Computed values

According to DFT (LDA), the (001) surface of C49 TiSi2 in Cmcm (5.3 Å film) has a surface energy of 2.06 J/m².
According to CHGNet 0.3.0 (machine-learned potential), a (110) slab of cubic AlN in F-43m (10.8 Å film) has a surface energy of 1.65 J/m².